Simulation summary

formula	symmetry	system	method	remark	result
3R-NbS2	-	sheared by +1.5% between the [11-20] and [1-100] axes	r2SCAN+D3(BJ)	-	lowest q = 0 optical phonon frequency ν_opt (minus sign if imaginary) 218.5 cm⁻¹
SrEuPt2Ge6	Amm2, no. 38	-	GGA-PBEsol	-	lowest q = 0 optical phonon frequency ν_opt (minus sign if imaginary) 68.87 cm⁻¹
Ca2BiSb2	Immm	-	r²SCAN	-	lowest q = 0 optical phonon frequency ν_opt (minus sign if imaginary) 55.79 cm⁻¹
HfIr3	Pm-3m, no. 221	sheared by +0.75% between the [001] and [110] axes	HSE	-	lowest q = 0 optical phonon frequency ν_opt (minus sign if imaginary) 139.8 cm⁻¹
VNi3Se4	P-43m, no. 215	-	HSE	doubtful: the run may have ended in a false, metastable or unconverged electronic or spin state	lowest q = 0 optical phonon frequency ν_opt (minus sign if imaginary) -525.9 cm⁻¹
MgRh5	R32, no. 155	-	PET-OMat-S (machine-learned potential)	-	lowest q = 0 optical phonon frequency ν_opt (minus sign if imaginary) 91.12 cm⁻¹
KHF2	R-3m, no. 166	-	HSE	-	lowest q = 0 optical phonon frequency ν_opt (minus sign if imaginary) 129.2 cm⁻¹
SrSc2Se4	Fd-3m	-	r²SCAN	-	lowest q = 0 optical phonon frequency ν_opt (minus sign if imaginary) 61.71 cm⁻¹; relative permittivity εr (electronic contribution, averaged over directions) 5.928; directionally averaged long-wavelength refractive index 2.435; optical birefringence (extraordinary minus ordinary) 0.000